We ran LAK on r²SCAN geometries on an O atom (bonded to 2 In and 2 Zn at 1.96 to 2.33 Å) in non-crystalline InGaZnO4 formed by cooling at 3 kelvin per picosecond (sample 3, generated by quenching, no defect introduced) (remark: such values missed their lab check; a learned potential made the glass; the sign means little, as η is near 1) and found that its ¹⁷O quadrupole coupling C_Q (eQV_zz/h) is -2.07 MHz.